First-principles data

Compound, Case, Theory, Remark, Result
the second transition state in the aqueous cleavage of the Ge-O bond of Ge(GeH3)(OH)2-OGeH3 (a cluster model of germanium's native oxide) by H2O2 (keeping its O-O bond), "3 further explicit waters, etchant at 1 mol/L, associative path; at this point: H transfer", B3LYP-D4/C-PCM, -, Ge–O_LG distance (LG: leaving group) 1.873 Å; imaginary frequency magnitude 568 cm-1
C transport along the (202̄1)/[12̄10] symmetric tilt grain boundary in hexagonal close-packed Ru, -, r2SCAN, this method missed its lab check, C interstitial migration barrier along [12̄10] 0.89 eV; C interstitial migration barrier along [101̄4̄] 2.56 eV
polar orthorhombic (Pca21) HfO2 with Sc on 6.25% of the cation sites and V on 6.25% of the cation sites, "stress-free, one quasi-random Hf28Sc2V2O64 cell", r2SCAN, -, "one third of the trace of the static dielectric tensor at fixed strain 27.8; low-frequency dielectric constant along [100], the long axis, at constant strain 22.5; εb at fixed strain (static) 30.4; static dielectric constant along the polar c axis at fixed strain 30.6"
"(2×1)-reconstructed Si(100) surface with one Si–NH₂ and one Si–H per dimer, all Si–NH₂ on the same side of the row", "surface N atom (bonded to 2 H and Si, and to Si of the adsorbate; 0.1 Å above the adsorbate-free surface's top heavy atom) beside intact adsorbed SiF4, coverage 0.85 per nm²", r²SCAN on r²SCAN+rVV10 geometries, -, "Bader atomic charge q(N) in the electronic ground state -1.66 e; N Bader charge (core-hole state, incl. hole charge) -1.47 e"
elementary step CH₃OH* → CH₂OH* + H* on Cl-covered Rh(211) with 5.6 preadsorbed Cl atoms per nm², 1.07 nm² cell, rev-vdW-DF2, "this method missed its lab check on clean surfaces' barriers; the barrier may be too high, as the path starts above the reactants' lowest state; any barrier to entering the layer is left out", "Ea,app (from the gas-phase reactant) 0.04 eV"
reaction Hf(CH3)2Cp2* + H* → Hf(CH3)2(Cp)* + CpH* on Hf/N-terminated HfN(100), -, harmonic transition-state theory on optB88-vdW//rev-vdW-DF2, "the same calculation in rev-vdW-DF2 missed its lab check on barriers; the saddle is only one stage's, and another may be higher; DFT didn't follow the whole path", base-10 logarithm of the per-site reverse rate constant in s⁻¹ at 300 °C and unit coverages -9.2
"α-quartz SiO2(0001) with 9.7 geminal silanols per nm², after 6.3 exchanges per nm² of OH for Cl", "one impact of a neutral 50 eV Ar atom, incident along the normal, on a line that passes 1.52 Å from Cl 0.7 Å above the top and 1.33 Å from O 2.2 Å below the top, slab at 0 K, depths below the host's highest atom, negative above it", r²SCAN molecular dynamics, "one trajectory, not a mean", projectile depth at 0.8 fs -4.05 Å; projectile depth at 5 fs -3.40 Å; projectile depth at 9.2 fs -2.75 Å; projectile depth at 13.4 fs -2.11 Å; projectile depth at 17.7 fs -1.48 Å; projectile depth at 22.2 fs -0.87 Å
second transition state for Sc–N bond cleavage in Sc(OH)F(H₂O)-NHSc(OH)₂(H₂O) (ScN cluster model) by HF in aqueous solution, "3 further explicit waters, etchant at 1 mol/L, a path on which the metal first binds the new group; at this point: Sc-N breaks and H transfer", ωB97M-V/SMD//B3LYP-D4, -, Wiberg bond order between the central Sc and the leaving N 0.13; partial charge on the central Sc from IAO population analysis 1.44 e; IAO atomic charge on the departing N atom -1.01 e
clean (111) surface of palladium, "C atom (bonded to 3 H and C; one of 2 alike) of intact adsorbed acetylacetone (enol), coverage 0.95 per nm²", r²SCAN ΔSCF on r²SCAN+rVV10 geometries, "its lab check passed, but had no case like this", "C 1s binding energy (referenced to the Fermi level, calibrated to one measured line) 284.31 eV"
non-crystalline Ru₇₂W₁₈C₁₀, melt-quenched, PBEsol, one sample is partly crystalline; a learned potential made the glass, separation of the closest pair of C atoms 2.43 Å; minimum C–W interatomic distance 2.01 Å; minimum C–Ru interatomic distance 1.95 Å; separation of the closest pair of W atoms 2.51 Å; minimum W–Ru interatomic distance 2.41 Å; separation of the closest pair of Ru atoms 2.41 Å
H interstitial in 3:1:2 (In:W:Zn) amorphous In-W-Zn oxide, mean over sites, HSE06 + transition-state theory with r²SCAN prefactors, a learned potential made the glass; not checked against measurements, "log10 k_hop(100 °C) in s⁻¹, minimum-Ea transfer of H from a metal cation to a lattice oxygen giving OH, charge state -1 0.8; log10 k_hop(250 °C) in s⁻¹, minimum-Ea transfer of H from a metal cation to a lattice oxygen giving OH, charge state -1 4.3; log10 k_hop(400 °C) in s⁻¹, minimum-Ea transfer of H from a metal cation to a lattice oxygen giving OH, charge state -1 6.2"
pristine (001) facet of monoclinic-phase ZrO₂, "ordered monolayer of the thiol C6H6S (R-SH → RS* + H*, R = phenyl, H* on a surface anion), 3.73 molecules per nm², 1 per cell", optB88-vdW on rev-vdW-DF2 geometries, this kind of calculation missed its lab check; such changes were mostly too negative; the surface may rebuild to a lower form, "work function shift relative to the uncoated surface, from the vacuum potential step in the absence of band bending -1.06 eV"